Calculated properties

Task: estimate the r2SCAN result for a near-interface dangling-bond defect on a Si atom bonded to three O atoms, in SiO$_2$ on (111) silicon (model 2) (1.2 Å into the amorphous SiO2 from interface 1, total charge 0, reaction: Si• + H2 → Si-H + H) (remark: one path at one site in one model; only H's modes are counted; the same calculation in HSE06 missed its lab check).
Answer: ΔZPE of the forward barrier for H -0.125 eV, ΔZPE of the forward barrier for D -0.089 eV, ZPVE correction to the reverse reaction barrier with H -0.063 eV, ZPE correction to the reverse activation energy (D) -0.045 eV, ΔZPE of reaction for H -0.062 eV and change in reaction energy due to zero-point energy, deuterated -0.044 eV